PBEsol run on OH-terminated α-cristobalite SiO2(101) with 4.9 single Si-OH groups per nm², band of the bend of OH bonded to Si (mixed with the Si-O stretch of OH bonded to Si; motion of the slab's own bonds; the lower in wavenumber of 2 such; one mode per cell) at the reacting site before the step O-SiMe3* + Al2Me6 → O-Al2Me5* + SiMe4 (earlier: SiMe3(NMe2) binds at O-H and loses NMe2 as HNMe2), lateral cell size 1.6 nm² (remark: not checked against measurements) finished: surface-normal component of the infrared intensity per cell = 4.8 km/mol